Computed values

Compound & Symmetry & Case & Theory & Remark & Result \\
\hline
Sc$_2$NiAl & - & (110)-oriented film, thickness ~9 Å, Ga replacing the outermost Al atoms & DFT (PBEsol) & - & WF 3.65 eV \\
LaPd4In2 & I4/mmm & - & DFT (PBEsol) & - & elastic modulus C$_{33}$ 172.1 GPa; elastic modulus C$_{44}$ 32.30 GPa; ν$_{VRH}$ 0.371; isotropic aggregate V$_P$ 4.123 km/s; aggregate shear-wave velocity V$_S$ 1.867 km/s; θ$_D$ from the mean sound velocity 236.0 K \\
Pt6Ni5P & Immm & (001) surface, 5.7 Å film & MACE-MPA-0 (machine-learned potential) & - & γ$_{surf}$ 1.95 J/m^2 \\
orthorhombic LiCd$_2$GaSe$_2$S$_2$ & Fmm2 & - & DFT (PBEsol) & - & density 4.541 g cm⁻³; mean NN distance 2.411 Å; cell parameter a 8.256 Å; b-axis lattice constant 8.296 Å; lattice parameter c 11.18 Å; average bond length from S to its 4 closest atoms 2.457 Å \\
tetragonal ordered PdIn$_{0.5}$Ga$_{0.5}$(110) & P4/mmm & film 10.9 angstroms in thickness & PET-MAD-S 1.6 (machine-learned potential) & - & γ$_{surf}$ 0.89 J/m^2 \\
monoclinic GeSiC$_3$ & Cm & - & DFT (PBEsol) & doubtful: it relaxed to a cell whose proportions differ from the given one's by over 8% & density of states within about 0.4 eV of the Fermi energy 0.103 states/eV per atom \\
tetragonal Ba$_2$AgSbO$_6$(100) & I4/m & film 8.4 angstroms in thickness & HSE06 hybrid DFT & - & γ$_{surf}$ 0.96 J/m^2 \\
monoclinic VSiO$_3$ & C2/c & - & optPBE-vdW & not the ground state & maximum local spin moment 2.669 μ_B \\
NiVO4 & C2/c & (110) surface, 9.0 Å film & BLYP & - & IP 7.30 eV \\
SrZnAsF & P4/nmm & - & HSE06 hybrid DFT & - & theoretical VBM–CBM gap 1.51 eV \\
tetragonal Ag$_3$Al$_5$ & P4mm & neutral Al vacancy defect (VAl) (site 1 of 5), supercell size: 32 atoms & HISS & - & density of states within about 0.4 eV of the Fermi energy 0.236 states/eV per atom \\
cubic YAuAgIn(110) & F$\bar{4}$3m & film 4.9 angstroms in thickness & r2SCAN meta-GGA & - & γ$_{surf}$ 1.01 J/m^2 \\
triclinic CuZn$_2$WO$_6$ & P1 & - & r2SCAN meta-GGA & - & theoretical largest gap near E$_F$ 1.156 eV; theoretical HOMO-LUMO gap 1.156 eV \\
FeAlGe & P4/nmm & - & PET-OMat-S (machine-learned potential) & - & heat of formation -0.24 eV/atom \\
monoclinic ordered Hf$_{0.5}$Zr$_{0.5}$AsS & C2 & - & SOGGA & - & density of states within about 0.4 eV of the Fermi energy 0.192 states/eV per atom \\
tetragonal Ta$_3$B$_2$(101) & P4/mbm & film 8.7 angstroms in thickness & HSE12s & - & WF 3.88 eV \\